Calculated properties

formula & case & functional & remark & result \\
\hline
amorphous Si3N4 with 4.3 NH2 and 4.3 NH per nm² & reaction N-H* + MoO2(acac)2 → N-MoO2(acac)* + Hacac (MoO2(acac)2 = bis(acetylacetonato)dioxomolybdenum) at a full inhibitor layer of acetic acid (bound by AcOH + NH2* → C2H3O2* + NH3; 4.3 per nm²), less one molecule per cell,, 1.16 nm² cell, gas at 10 Pa & transition-state theory on HSE06-D3(BJ)//r²SCAN+rVV10 & not checked against measurements; crowded by its periodic images; its edge-sharing tetrahedra may be unusually reactive; one patch of a glass that a learned potential made; the slab has a lower form; with estimated vibrations & Arrhenius activation energy for reaction from the adsorbed state (250 °C) 1.46 eV; log10(k/s⁻¹) from the adsorbed state at 250 °C -3.4 \\
amorphous SiO2 with 4.1 OH per nm² & reaction [C5H13O2Si]* + Ru(chd)(CO)3 → [C5H13O2Si]Ru(chd)(CO)2* + CO (Ru(chd)(CO)3 = tricarbonyl(1,3-cyclohexadiene)ruthenium) at a full inhibitor layer of trimethoxy(propyl)silane (bound by Si(nPr)(OMe)3 + H* → SiC5H13O2* + CH4O; 2.8 per nm²), 1.45 nm² cell, gas at 10 Pa & transition-state theory on optB88-vdW//r²SCAN+rVV10 & not checked against measurements; an unconfirmed saddle; one patch of a glass that a learned potential made; the slab has a lower form; with estimated vibrations & Arrhenius activation energy for reaction from the adsorbed state (250 °C) 1.92 eV; log10(k/s⁻¹) from the adsorbed state at 250 °C -4.5; base-10 logarithm of the reverse rate coefficient in s⁻¹ at 250 °C 8.1; log10 of the reaction probability per surface collision at 250 °C -16.2 \\
TiN (100), bare & reaction RuO4 → RuO3* + O* at a full inhibitor layer of ethanethiol (bound by EtSH → C2H5S* + ½ H2; 5.0 per nm²), less one molecule per cell,, in-plane cell area 1.78 nm², pressure of the gas 10 Pa & transition-state theory on rev-vdW-DF2//r²SCAN+rVV10 & not checked against measurements; its electronic state is in doubt; other bonds change too; the inhibitors move aside, over an unknown barrier; with estimated vibrations & Arrhenius activation energy for reaction from the adsorbed state (250 °C) 1.29 eV; log10(k/s⁻¹) from the adsorbed state at 250 °C 0.7; base-10 logarithm of the reverse rate coefficient in s⁻¹ at 250 °C 10.0; log10 of the forward turnover frequency in s⁻¹ at 250 °C, neglecting the reverse reaction 0.7 \\
Ru(0001) (clean surface) & reaction [C6H5N]H* + Hf(NEtMe)4 → [C6H5N]Hf(NEtMe)3* + HNEtMe (Hf(NEtMe)4 = tetrakis(ethylmethylamido)hafnium) at a full inhibitor layer of aniline (bound by aniline → C6H6N* + ½ H2; 1.9 per nm²), in-plane cell area 1.57 nm², pressure of the gas 10 Pa & transition-state theory on rev-vdW-DF2//r²SCAN+rVV10 & not checked against measurements; with estimated vibrations & Arrhenius activation energy for reaction from the adsorbed state (250 °C) 0.44 eV; log10(k/s⁻¹) from the adsorbed state at 250 °C 5.5; base-10 logarithm of the reverse rate coefficient in s⁻¹ at 250 °C 4.0; Arrhenius activation energy for desorption of the gaseous product at 250 °C 0.69 eV; lg(k$_{des}$/s⁻¹) for gaseous product desorption, T = 250 °C 9.5; log10 of the reaction probability per surface collision at 250 °C -6.3 \\
amorphous Al2O3 with 7.2 OH per nm² & reaction O-H* + GaCl3 → O-GaCl2* + HCl at a full inhibitor layer of (dimethylamino)trimethylsilane (bound by SiMe3(NMe2) + H* → SiC3H9* + C2H7N; 2.7 per nm²), less one molecule per cell,, 1.11 nm² cell, gas at 10 Pa & transition-state theory on rev-vdW-DF2//r²SCAN+rVV10 & not checked against measurements; from a constrained structure, not a true saddle; one patch of a glass that a learned potential made; the slab has a lower form; the true top may be higher; with estimated vibrations & Arrhenius activation energy for reaction from the adsorbed state (250 °C) 1.23 eV; log10(k/s⁻¹) from the adsorbed state at 250 °C 1.2; log10 of the reaction probability per surface collision at 250 °C -0.2 \\
amorphous HfO2 with 6.7 OH per nm² & reaction O-H* + Ru(C6H6)(chd) → O-Ru(C6H6)(chd·H)* (Ru(C6H6)(chd) = (benzene)(1,3-cyclohexadiene)ruthenium), 1.19 nm² cell, gas at 10 Pa & transition-state theory on HSE06-D3(BJ)//r²SCAN+rVV10 & r2SCAN+rVV10 missed its lab check on sticking probabilities; a lower path may exist; one patch of a glass that a learned potential made & Arrhenius activation energy for reaction from the adsorbed state (250 °C) 1.41 eV; log10(k/s⁻¹) from the adsorbed state at 250 °C -2.1; base-10 logarithm of the reverse rate coefficient in s⁻¹ at 250 °C 7.4; log10 of the forward turnover frequency in s⁻¹ at 250 °C, neglecting the reverse reaction -2.4 \\
W(110) (clean surface) & reaction RuCpEt(CO)2 → C9H9O2Ru* + H* (by C-H scission; RuCpEt(CO)2 = dicarbonyl(cyclopentadienyl)(ethyl)ruthenium), in-plane cell area 1.13 nm², pressure of the gas 10 Pa & transition-state theory on rev-vdW-DF2//r²SCAN+rVV10 & this method missed its lab check on sticking probabilities & Arrhenius activation energy for reaction from the adsorbed state (250 °C) 0.10 eV; log10(k/s⁻¹) from the adsorbed state at 250 °C 12.2; base-10 logarithm of the reverse rate coefficient in s⁻¹ at 250 °C 4.9; log10 of the reaction probability per surface collision at 250 °C 0.0 \\
Cu(111) (clean surface) & reaction HfCp2Cl2 → C10H9Cl2Hf* + H* (by C-H scission; HfCp2Cl2 = dichlorobis(cyclopentadienyl)hafnium), in-plane cell area 0.88 nm², pressure of the gas 10 Pa & transition-state theory on optB88-vdW//r²SCAN+rVV10 & r2SCAN+rVV10 missed its lab check on sticking probabilities & Arrhenius activation energy for reaction from the adsorbed state (250 °C) 1.44 eV; log10(k/s⁻¹) from the adsorbed state at 250 °C -1.8; base-10 logarithm of the reverse rate coefficient in s⁻¹ at 250 °C 5.5; log10 of the reaction probability per surface collision at 250 °C -10.9 \\